compound	system	theory	remark	O-N bond length [Å]	highest harmonic wavenumber of the defect's atoms, with the host held [cm-1]	Bader charge of that O [e]	Bader charge of that N [e]
N_O in amorphous In-Ga-Zn-O (In:Ga:Zn = 1:1:2)	charge +1, as N bonded to an O, with O bonded to Zn at 2.22 Å, In at 2.23 Å, In at 2.35 Å, and N bonded to Ga at 1.85 Å, Ga at 1.94 Å, Zn at 1.97 Å	r²SCAN	a learned potential made the glass	1.524	836	-0.88	-0.96
N_O in amorphous In-Ga-Zn-O (In:Ga:Zn = 2:1:1)	charge +1, as N bonded to an O, with O bonded to In at 2.14 Å, In at 2.14 Å, and N bonded to Ga at 1.87 Å, Zn at 1.95 Å, In at 2.17 Å	r²SCAN	a learned potential made the glass	1.547	817	-0.89	-0.94
N_O in amorphous In-Ga-Zn-O (In:Ga:Zn = 1:4:1)	charge +1, as N bonded to an O, with O bonded to Zn at 1.99 Å, Ga at 2.00 Å, and N bonded to Ga at 1.92 Å, Zn at 2.08 Å, In at 2.28 Å	r²SCAN	a learned potential made the glass	1.556	729	-0.92	-0.91
N-doped amorphous In-Zn-O (one N_O, In:Zn = 1:1)	charge +1, as N bonded to an O, with O bonded to In at 2.11 Å, In at 2.25 Å, In at 2.36 Å, Zn at 2.45 Å, and N bonded to Zn at 1.91 Å, Zn at 1.93 Å, Zn at 1.95 Å	r²SCAN	a learned potential made the glass	1.549	717	-0.92	-0.87
N_O in a-Ga2O3	charge +1, as N bonded to an O, with O bonded to Ga at 1.97 Å, Ga at 2.27 Å, Ga at 2.29 Å, and N bonded to Ga at 1.92 Å, Ga at 1.97 Å, Ga at 2.05 Å	r²SCAN	a learned potential made the glass	1.535	739	-0.88	-0.92
N on O's site in amorphous InGaZnO4 of low density (5.53 g/cm³)	charge +1, as N bonded to an O, with O bonded to Ga at 1.85 Å, Zn at 2.22 Å, and N bonded to Ga at 1.88 Å, Zn at 1.89 Å, In at 2.13 Å	r²SCAN	a learned potential made the glass	1.505	862	-0.89	-0.91
N_O in amorphous In-Ga-Zn-O (In:Ga:Zn = 1:1:4)	charge +1, as N bonded to an O, with O bonded to Ga at 1.91 Å, In at 2.22 Å, and N bonded to Zn at 1.92 Å, Zn at 1.99 Å, In at 2.17 Å	r²SCAN	a learned potential made the glass	1.508	802	-0.90	-0.84
N-doped amorphous Ga-Zn-O (one N_O, Ga:Zn = 2:1)	charge +1, as N bonded to an O, with O bonded to Ga at 1.86 Å, Ga at 2.26 Å, and N bonded to Ga at 1.88 Å, Ga at 1.89 Å, Zn at 2.16 Å	r²SCAN	a learned potential made the glass	1.539	792	-0.89	-0.90
N-doped amorphous Ga-Zn-O (one N_O, Ga:Zn = 1:1)	charge +1, as N bonded to an O, with O bonded to Ga at 1.98 Å, Zn at 2.03 Å, and N bonded to Ga at 1.89 Å, Zn at 2.03 Å, Zn at 2.11 Å	r²SCAN	a learned potential made the glass	1.560	715	-0.90	-0.96
N-doped amorphous In-Ga-O (one N_O, In:Ga = 1:2)	charge +1, as N bonded to an O, with O bonded to In at 2.11 Å, and N bonded to Ga at 1.91 Å, In at 2.15 Å, In at 2.29 Å	r²SCAN	a learned potential made the glass	1.471	853	-0.84	-0.87
N_O in amorphous In-Ga-Zn-O (In:Ga:Zn = 2:1:3)	charge +1, as N bonded to an O, with O bonded to Zn at 2.09 Å, In at 2.21 Å, and N bonded to Zn at 2.03 Å, In at 2.14 Å, In at 2.27 Å, Zn at 2.45 Å	r²SCAN	a learned potential made the glass	1.500	806	-0.86	-0.90
N_O in amorphous In-Ga-Zn-O (In:Ga:Zn = 2:2:1)	charge +1, as N bonded to an O, with O bonded to In at 2.16 Å, In at 2.21 Å, In at 2.28 Å, and N bonded to Zn at 2.04 Å, In at 2.15 Å, In at 2.48 Å, In at 2.58 Å	r²SCAN	a learned potential made the glass	1.581	703	-0.95	-0.90
N-doped amorphous In-Ga-O (one N_O, In:Ga = 1:1)	charge +1, as N bonded to an O, with O bonded to Ga at 1.87 Å, In at 2.46 Å, and N bonded to In at 2.04 Å, In at 2.14 Å, In at 2.20 Å	r²SCAN	a learned potential made the glass	1.505	840	-0.89	-0.87
N-doped amorphous In-Zn-O (one N_O, In:Zn = 2:1)	charge +1, as N bonded to an O, with O bonded to Zn at 2.01 Å, In at 2.11 Å, and N bonded to In at 2.14 Å, In at 2.15 Å, In at 2.30 Å	r²SCAN	a learned potential made the glass	1.491	806	-0.88	-0.83
N-doped amorphous Ga-Zn-O (one N_O, Ga:Zn = 1:5)	charge +1, as N bonded to an O, with O bonded to Zn at 1.90 Å, Zn at 2.12 Å, and N bonded to Zn at 1.95 Å, Ga at 1.95 Å, Zn at 1.99 Å	r²SCAN	a learned potential made the glass	1.544	751	-0.84	-0.93
N on O's site in amorphous In-Ga oxide (In:Ga = 3:1)	charge +1, as N bonded to an O, with O bonded to Ga at 1.91 Å, In at 2.53 Å, and N bonded to Ga at 1.93 Å, Ga at 2.08 Å, In at 2.12 Å	r²SCAN	a learned potential made the glass	1.472	862	-0.84	-0.85